Q: What does MACE-MPA-0 (machine-learned potential) give for Sc4IrCu3 (P4/mmm)?
A: The lowest optical phonon frequency at Γ (imaginary shown as negative) is 62.75 cm^-1.

Task: estimate the DFT-r2SCAN result for TiSn2 (Fddd).
Answer: bulk modulus B 71 GPa